gas-phase dissociation Ta(NtBu)(NH2) → Ta(NH2) + NtBu
functional: CCSD(T)//ωB97X-D3(BJ)
remark: not checked against measurements; spin-contaminated
bond dissociation energy D_0: 6.11 eV

w-AlN, W<sub>Al</sub> defect, charge -1, spin 2, about Cs symmetry, nucleus: Al with 4 N at 1.85 to 1.90 Å, 3.17 Å from the atom with the most spin, mean of 2 alike
functional: HSE06
remark: sensitive to the k-mesh
∫(ρ↑ − ρ↓) dV over the atom's Voronoi cell: 0.025 electrons
site-projected net spin of s character (PAW sphere): 0.003 electrons
N<sub>p</sub>↑ − N<sub>p</sub>↓ in the atom's PAW sphere: 0.006 electrons
d-projected spin magnetization within the atom's PAW sphere: 0.004 electrons

amorphous oxide with a metal composition of In:Ga:Zn = 5:1:3, O atom (bonded to 1 In and 2 Ga; 2.82 Å from the defect) at interstitial H (charge -1; as H on metal; nearest metals Zn at 1.7 Å, In at 1.9 Å, Zn at 2.5 Å, Ga at 2.9 Å and In at 3.2 Å)
functional: r2SCAN
remark: such values missed their lab check; a learned potential made the glass; usually not the lowest form at this charge
nuclear quadrupole coupling constant C_Q of ¹⁷O: 5.67 MHz
EFG asymmetry parameter η: 0.51

gas-phase protolysis MoH2(EtCp)2 + HI → MoH2(EtCp)I + EtCpH, EtCpH: 1-ethylcyclopentadiene
functional: r2SCAN-D4//ωB97X-D3(BJ)
remark: the same calculation in ωB97M-V missed its lab check on activation energies
enthalpic barrier at 298 K from infinitely separated reactants along the singlet reaction path: 156.3 kJ/mol

bilayer of HfSSe (S-Hf-Se from the bottom) in AbC CaB stacking, site order: bottom to top, uppercase = anion
functional: r2SCAN+rVV10
remark: not checked against measurements
bilayer energy minus that of the AbC AbC stacking sequence: 76.38 meV per unit cell
vertical separation between the closest atomic planes of neighboring layers: 3.668 Å
electrostatic potential difference (vacuum above minus vacuum below): -107.9 mV

amorphous In-Ga-O with In:Ga = 1:2, Ga atom (bonded to 4 O; 2.98 Å from the defect) at interstitial H (charge -1; as H on metal; nearest metals In at 1.7 Å, In at 2.3 Å, Ga at 3.0 Å, In at 3.1 Å and Ga at 3.1 Å)
functional: r2SCAN
remark: such values missed their lab check; a learned potential made the glass; usually not the lowest form at this charge
⁷¹Ga QCC (C_Q): -23.1 MHz
EFG asymmetry parameter η: 0.35

bare Mo(110), band of the antisymmetric W-F stretch of F bonded to Mo and W (2 modes per cell) at the reacting site before the step WF5* → WF4* + F* (earlier: WF6 dissociates at its bond to F), 1.1 nm² cell
functional: rev-vdW-DF2
remark: not checked against measurements
absolute IR intensity A per cell (E-field perpendicular to the surface): 0.2 km/mol

bond-breaking step HCHO* → HCO* + hydrogen adatom on ruthenium (0001) with a preadsorbed CH<sub>3</sub> density of 5.9 nm⁻², cell cross-section 1.02 nm^2
functional: harmonic transition-state theory on optB88-vdW//rev-vdW-DF2
remark: the same calculation in rev-vdW-DF2 missed its lab check on clean surfaces' barriers; any barrier to entering the layer is left out
log10 of the reactive sticking coefficient at 300 °C, neglecting site blocking by the layer: 0.0

interstitial O atom in the vicinity of the a-HfO<sub>2</sub>/a-Al<sub>2</sub>O<sub>3</sub> interface, 4.4 Å deep in the a-HfO<sub>2</sub> layer measured from interface 2, with bonds to 1 Hf and 2 O when charged +2, and to 3 Hf when charged -2
functional: HISS
remark: one site in one model; the same calculation in HSE06 missed its lab check
ε(+1/0) − E<sub>VBM</sub>, a-HfO<sub>2</sub>: 1.15 eV

adlayer of CO on the Al-terminated (10-11) surface of Ni<sub>2</sub>Al<sub>3</sub>, cell cross-section 1.21 nm^2
functional: optB88-vdW//rev-vdW-DF2
remark: not checked against measurements
coverage-averaged adsorption energy at 0.8/nm², per adsorbate, negative when stable: -1.44 eV
coverage-averaged adsorption energy at 4.1/nm², per adsorbate, negative when stable: -1.17 eV
coverage-averaged adsorption energy at 5.8/nm², per adsorbate, negative when stable: -1.10 eV
coverage-averaged adsorption energy at 9.9/nm², per adsorbate, negative when stable: -0.87 eV
coverage-averaged adsorption energy at 12.4/nm², per adsorbate, negative when stable: -0.77 eV

SiCl<sub>2</sub>I adsorbate on the Si/Ti-terminated Ti<sub>5</sub>Si<sub>3</sub>(0001) facet
functional: optB88-vdW//rev-vdW-DF2
remark: the same calculation in rev-vdW-DF2 missed its lab check; the program warned about an electronic state
E<sub>form</sub> using HCl, SiH<sub>4</sub>, HI and H<sub>2</sub> gases as references: -5.27 eV

ordered Hf<sub>0.5</sub>Zr<sub>0.5</sub>O<sub>2</sub> in Pc, Co<sub>Hf</sub> defect, polar orthorhombic phase, Hf and Zr in alternate (001) planes, charge -1, spin 2, about C1 symmetry, nucleus: Zr with 7 O at 2.00 to 2.29 Å, 3.54 Å from the atom with the most spin
functional: r2SCAN on HSE06 geometries
remark: hardly checked against measurements for such a metal; the isotropic part is numerically unsure by about 3 MHz; the isotropic part lacks core polarization; in a test radical the isotropic part was over 25% off the all-electron value
⁹¹Zr Fermi contact term A<sub>iso</sub>: -2.09 MHz

hydroxylated rutile SnO2(110), with 4.7 terminal OH and 4.7 bridging OH per nm², after replacing 9.3 OH per nm² by Br, reaction OH(surface) + 1/2 Br2(g) → Br(surface) + 1/2 O2(g) + 1/2 H2(g), 1.29 nm² cell
functional: RPBE//r2SCAN+rVV10
remark: not checked against measurements; sensitive to the slab's thickness
average reaction energy from zero to this coverage: 2.15 eV

bare, unpassivated (100) TiN, C atom (in C2H6In; bonded to 3 H and In; one of 2 alike) of the adsorbed product of the step InMe3 → InMe2* + Me*, coverage = 0.86/nm2
functional: RPBE ΔSCF on r2SCAN+rVV10 geometries
remark: its lab check passed, but had no case like this; the product may have lower forms
C 1s BE (vs. E<sub>F</sub>, one-point calibration to experiment): 283.75 eV

V_As+2F defect near the interface of Al<sub>2</sub>O<sub>3</sub> on GaAs(001) with an Ga-terminated surface, d = 1.7 Å into GaAs, measured from interface 1 (Al<sub>2</sub>O<sub>3</sub> on the upper, cation-terminated (001) face of GaAs)
functional: r2SCAN
remark: one site in one model; the same calculation in HSE06 missed its lab check
thermodynamic charge-state transition energy (+1/-1) from the valence band top of GaAs: 0.56 eV

amorphous oxide with a metal composition of In:Ga:Zn = 3:2:1, O atom (of a hydroxyl; neighbours Ga at 1.90 Å (which has 4 O), Zn at 2.00 Å (5 O); H at 1.000 Å; 1.0 Å from the defect) at interstitial H (charge +1; as a hydroxyl; nearest metals Ga at 2.2 Å, Ga at 2.4 Å, Zn at 2.5 Å, In at 3.0 Å and In at 3.0 Å)
functional: HSE06 ΔSCF on r2SCAN geometries
remark: a learned potential made the glass; without the cell's charged background, about 0.2 eV higher per unit of positive charge
O 1s binding energy relative to the average for oxygen in the defect-free film: 1.42 eV

baddeleyite (O<sub>2</sub>Zr), (Nb<sub>Zr</sub> + Hf<sub>Zr</sub>) complex, charge +1, atom: Hf with 7 O at 2.05 to 2.24 Å, part of the defect
functional: HSE06 ΔSCF on r2SCAN geometries
remark: such values missed their lab check, which had only other elements; the frozen core may make Hf's shifts 10 to 20% too large
Hf 4f core-level binding energy shift relative to substitutional Hf on the Zr site in charge state 0: 0.14 eV

2H-WS<sub>2</sub> (P63/mmc) with a substitutional Ti_W density of 7.7×10²⁰ cm⁻³ (4.17% of the W sublattice), bulk layered compound, periodic impurities in the neutral charge state, lattice vectors from r2SCAN+rVV10 before doping, SOC off
functional: TASK on r2SCAN+rVV10 geometries
remark: not checked against measurements; its carriers just fill a band of the ordered array, and might be free in a random alloy
calculated doping-induced band gap change between the host-like band edges: -0.126 eV

O vacancy near the interface of HfO2/SiO2 on Si(001) (model 2), d = 4.6 Å on the amorphous HfO<sub>2</sub> side of interface 3 (second SiO<sub>2</sub>/HfO<sub>2</sub> interface), coordinated by 3 Hf
functional: TASK
remark: one site in one model; shallow levels aren't counted; a lower structure may be missing
stable defect charge state q from VBM to CBM of Si: 2 e

polar orthorhombic (Pca21) Hf<sub>0.75</sub>Zr<sub>0.25</sub>O<sub>2</sub> with Mg on 6.25% of the cation sites and compensating vacancies on 3.12% of the O sites, zero pressure, one Hf<sub>23</sub>Zr<sub>7</sub>Mg<sub>2</sub>O<sub>62</sub> SQS
functional: PBEsol
remark: not checked against measurements
a-axis lattice parameter: 5.209 Å
lattice constant b: 5.030 Å
cell length c: 5.064 Å

amorphous SiO<sub>2</sub> slab with 2.1 –OSiMe3/nm² and 2.1 OH/nm² on its surface, O atom (in C3H6O; bonded to C, and to Si of the surface) of reacted acetone (turned into C4H9O (with CH3 from the slab, on Si)), coverage = 0.69/nm2
functional: r2SCAN on r2SCAN+rVV10 geometries
remark: one small patch, and a learned potential made the glass; the surface is metastable, as it has a lower form; other products may be lower
ground-state QTAIM charge of O: -1.41 e
Bader charge of O with the core hole (hole charge included): -0.80 e
gain in QTAIM electron population of the adsorbate due to the core hole (exaggerates the charge transfer): 0.34

Cu(P(CH3)3)(acac) adsorbed on Al/Cu-terminated η2-CuAl(001) (axes b < c < a), acac: acetylacetonate
functional: RPBE//rev-vdW-DF2
remark: the same calculation in rev-vdW-DF2 missed its lab check
E<sub>ad</sub> (negative = bound): -1.33 eV
formation energy referenced to solid Cu and gas-phase CH<sub>4</sub>, H<sub>2</sub>O, PH<sub>3</sub> and H<sub>2</sub>: 6.79 eV

hydrolytic cleavage in water of the silicon–bromine bond on a halogen-etched silicon surface modeled as a Si(SiH<sub>3</sub>)<sub>3</sub>–Br cluster, no further explicit solvent waters, etchant at 1 M, direct pathway, no adduct
functional: B3LYP-D4/C-PCM
remark: this method missed its lab check; rough, as its top isn't a saddle
Gibbs free energy increase at 25 °C between the two points that define the ωB97M-V barrier: 104.8 kJ/mol

cubic BN (F-43m) with Cd on 3.12% of the B sites (2.7×10²¹ cm⁻³), periodic array of neutral dopants, at the undoped r2SCAN lattice, no spin-orbit coupling
functional: HSE06 on r2SCAN geometries
remark: not checked against measurements; the valence band edge is ill-defined
energy shift on doping of the lowest component of the split valence band maximum in the majority-spin channel: -0.595 eV
spectral weight of the lowest majority-spin VBM-derived level: 50 %
change in energy with doping of the next-to-lowest level split from the top of the valence band, for majority spin: 0.506 eV
VBM spectral weight in the second lowest of its split levels (majority spin): 43 %

extra Ga atom in low-density amorphous SiO<sub>2</sub>, defect charge +1, ensemble average over cells
functional: HSE06 on r2SCAN geometries
remark: not checked against measurements; the glass is a bond-switching model
activation barrier for moving 10 Å from the ground-state site: 0.39 eV

amorphous InGaZnO4 of low density (5.24 g/cm³), O atom (of a hydroxyl; neighbours Zn at 1.97 Å (which has 4 O), In at 2.12 Å (4 O), In at 2.49 Å (6 O); H at 0.975 Å; 0.97 Å from the defect) at interstitial H (charge +1; as a hydroxyl; nearest metals Zn at 2.4 Å, In at 2.6 Å, In at 2.9 Å, In at 3.1 Å and Ga at 3.2 Å), 1 eV broadening, energy scale calibrated to ZnO's measured peak
functional: r2SCAN with half a core hole
remark: such values missed their lab check; a learned potential made the glass
photon energy at which the O K-edge absorption cross section first reaches 0.25 Mb: 533.36 eV
E<sub>centroid</sub> (O K-edge XAS, 528–548 eV): 539.97 eV
O K-edge XAS peak position (only peak): 537.2 eV

aqueous [Ge(C6H4NO2)(OH)4]⁻, octahedral, singlet, ligand bound by 1 carboxyl O and 1 ring N; ligand, in any protonation state: picolinate
functional: ωB97M-V/SMD//B3LYP-D4 with no outer waters
intrinsic atomic orbital partial charge on germanium: 1.65 e
intrinsic atomic orbital charge on the picolinate ligand: -0.44 e
average net charge per OH⁻ ligand from IAO population analysis: -0.55 e
IAO charge on the most positive H: 0.386 e

amorphous In-Ga-O with In:Ga = 3:1, In atom (bonded to 7 O at 2.09 to 2.35 Å), quenched, defect-free, sample ID 6
functional: HSE06 on r2SCAN geometries
remark: such values missed their lab check, which had only other elements; a learned potential made the glass
indium-115 quadrupolar coupling C_Q: -197 MHz

CH<sub>3</sub>C(CH<sub>2</sub>)(CH<sub>3</sub>)NH<sub>2</sub>* on Pt(111)
functional: rev-vdW-DF2
d(C_ads–Pt_surf), shortest: 2.08 Å
d(N_ads–Pt_surf), shortest: 2.12 Å
maximum C–C bond distance in the adsorbate: 1.54 Å
d_C–N of the adsorbed species: 1.51 Å

near-interface Si dangling bond (back bonds: 2 Si, 1 O) in HfO<sub>2</sub> on Si(001), 0.4 Å into the Si from interface 1, the upper (001) face of Si against HfO2, total charge 0, reaction: Si• + NH3 → Si-NH2 + H
functional: HSE06
remark: one path at one site in one model; the bonds that change differ from those named; the released atom ends up bonded, not free; the products have a lower arrangement; not checked against measurements
E<sub>FS</sub> − E(DB⁰) − E(NH<sub>3</sub>, gas): 0.44 eV

Si(110) slab with H atoms on the remaining surface sites, band of the bend of SiH bonded to three Si (the lower in wavenumber of 2 such; one mode per cell) beside the reacting site before the step SiH3CH3(g) → SiH2CH3* + H* (at two bonded surface atoms (bare Si and bare Si)), supercell cross-section 1.3 nm²
functional: PBEsol
remark: not checked against measurements; rough, from few k-points
IR intensity per cell summed over both in-plane directions: 70 km/mol

amorphous In-Zn-O with In:Zn = 2:1, O atom (bonded to 3 In and 1 Zn; 3.48 Å from the defect) at interstitial H (charge -1; as a hydroxyl; nearest metals Zn at 2.4 Å, Zn at 2.6 Å, In at 2.7 Å, In at 2.8 Å and In at 2.8 Å)
functional: LAK on r2SCAN geometries
remark: such values missed their lab check; a learned potential made the glass; it may ionize in a larger cell; metals trap two of the electrons, and in HSE06 such forms are almost never as stable as charge +1
nuclear quadrupole coupling constant C_Q of ¹⁷O: -1.24 MHz